Computed values

A substitutional oxygen impurity in a sheet of P (substituted fraction x = 1/48) was studied in GGA-PBEsol, where its work function equals 4.7 eV.
Within r²SCAN, a (0 0 1) slab of MoSn2O6 in P4_2/mnm, no. 136 (t_film = 9.7 Å) is found to have an ionization potential of 6.2 eV.
Within PBEsol+SOC, Li5RuO4 in C2/m is found to have a net magnetic moment of 0.3 μB per atom.
A neutral vacancy on the sulfur sublattice (next to 3 Zr) in ZrMoS2Te2 in P3m1, no. 156 (pure-element reservoirs, 24-atom supercell) was studied in r2SCAN-L (remark: doubtful: it includes the strain energy of another functional's geometry), where its formation energy equals 3.2 eV.
Within r²SCAN, a (1 1 0) slab of Zr2Ti2N3 in C2/m, no. 12 (t_film = 9.0 Å) is found to have a surface energy of 2.6 J/m².
Sn2TiTe6 in P-31m, no. 162 was studied in LDA, where its calculated band gap equals 0.0 eV.
Within MACE-MPA-0 (machine-learned potential), NiAuSnBi in P3m1 is found to have a shear modulus (Hill average) of 28.32 GPa, a Young's modulus (Hill average) of 76.26 GPa, an elastic constant C11 of 119.6 GPa, an elastic constant C12 of 69.67 GPa, an elastic constant C13 of 59.12 GPa and an elastic constant C33 of 130.3 GPa.
A (0 1 0) slab of RbK4F5 in C2/m, no. 12 (t_film = 7.6 Å) was studied in SevenNet-l3i5 (machine-learned potential), where its surface energy equals 0.4 J/m².
CoNi3 in C2/m, no. 12 was studied in GGA-PBEsol, where its volume equals 10 Å³ per atom.
Within GGA-PBEsol, a (1 0 0) slab of SrAg2GaS4 in I-42m, no. 121 (t_film = 6.7 Å) is found to have a work function of 6.1 eV.
The (001) surface of Rh2Zn in I4/mmm (10.9 Å film) was studied in r2SCAN+rVV10, where its density of states within about 0.2 eV of the Fermi level equals 1.655 states/eV per atom.
The (100) surface of SrMg2PtSi in I4mm (8.8 Å film) was studied in HSE (remark: doubtful: it includes the strain energy of another functional's geometry), where its surface energy equals 1.0 J/m².
A titanium dopant on a hafnium site in Hf4GeSi in P4/mcc, no. 124 (substituted fraction x = 1/16) was studied in PET-OMat-S (machine-learned potential), where its substitution energy equals 0.2 eV.
A (0 1 0) slab of AgSn2As3 in Cc, no. 9 (t_film = 19.2 Å) was studied in GGA-PBEsol, where its work function equals 4.6 eV.
The (001) surface of Sc5S2 in C2/c (15.5 Å film) was studied in GGA-PBEsol, where its density of states within about 0.2 eV of the Fermi level equals 1.158 states/eV per atom.
Within AM05, a potassium dopant on a tantalum site in Ta2Si in I4/mcm, no. 140 (substituted fraction x = 1/16) (remark: doubtful: it includes the strain energy of another functional's geometry) is found to have a substitution energy of 6.0 eV.
Within PET-OMat-S (machine-learned potential), Cr4Cu2CN in Pmm2 (remark: doubtful: the cell and its end members may not have kept one structure) is found to have an energy of mixing from Cr2CuN and Cr2CuC in the Pmmn structure of -0.303 meV/atom.
A (1 0 0) slab of ScAgSe2 in P2_12_12_1, no. 19 (t_film = 4.0 Å) was studied in MACE-MPA-0+D3(BJ) (machine-learned potential), where its surface energy equals 0.5 J/m².
A rhodium dopant on a tellurium site in TeO3 in R-3c, no. 167 (substituted fraction x = 1/8) was studied in GGA-PBEsol, where its net spin moment of the cell equals 3 μB and its largest spin moment on one atom equals 1.028 μB.
Within HSE, a chlorine dopant on a sulfur site (site 2 of 3) in La3CuGeS7 in P6_3, no. 173 (substituted fraction x = 1/14) is found to have a substitution energy of 1.0 eV.
Within AM05, NiAs-type PtSn is found to have a density of states within about 0.4 eV of the Fermi level of 0.350 states/eV per atom.
A (10-10) slab of ScCu3Ga2 in P6_3/mmc, no. 194 (t_film = 7.2 Å) was studied in GGA-PBEsol, where its work function equals 4.5 eV.
Within AM05, a sodium dopant on an aluminum site (site 2 of 3) in FeAl6 in Cmcm, no. 63 (substituted fraction x = 1/24) is found to have a density of states within about 0.4 eV of the Fermi level of 0.315 states/eV per atom.
Within rev-vdW-DF2, a neutral selenium antisite on the sulfur site in NbW3S2Se6 in Imm2, no. 44 (24-atom simulation cell) is found to have a density of states within about 0.4 eV of the Fermi level of 0.338 states/eV per atom.
CsYMnBr6 in P312, no. 149 was studied in r²SCAN, where its formation energy equals -2.0 eV per atom.
Within HSE, Sc8AsP5S2 in Immm, no. 71 is found to have a calculated band gap of 0.0 eV.
Within AM05, Cl substituting for S in MgCdSTe in I212121 (1 in 8) (remark: doubtful: it includes the strain energy of another functional's geometry) is found to have a substitution energy of 0.6 eV.
An yttrium dopant on a lanthanum site in LaRuSi2 in P2_1/m, no. 11 (substituted fraction x = 1/8) was studied in mBEEF, where its density of states within about 0.4 eV of the Fermi level equals 0.388 states/eV per atom.
α-PbO2-type GeO2 in Pbcn was studied in DD-RSH-CAM, where its calculated widest gap near the Fermi level equals 5.635 eV and its calculated gap between filled and empty levels equals 5.635 eV. When GeO2 (rutile, P42/mnm) is measured, the band gap is 4.68 eV.
Within HSE, S substituting for O (site 1 of 3) in YCrO4F in C2/m (1 in 16) is found to have a substitution energy of 2.8 eV.
A neutral vacancy on the potassium sublattice in K2RuBr6 in C2/m, no. 12 (pure-element reservoirs, 36-atom supercell) was studied in MACE-MPA-0 (machine-learned potential), where its formation energy equals 3.7 eV.
Within r2SCAN+rVV10, a (11-20) slab of Mo2CrRuN4 in P3m1, no. 156 (t_film = 7.0 Å) is found to have a surface energy of 2.5 J/m².